DFT results

hybrid DFT (HSE06) predicts that Hf5TiRh8In2 [P2/m] (+2.4% biaxial strain in the (100) plane) has a computed VBM–CBM gap of 0.00 eV.
SCAN+rVV10 gives Co7V3 [C2/m] (+0.5% biaxial strain in the (100) plane) a computed VBM–CBM gap of 0.00 eV.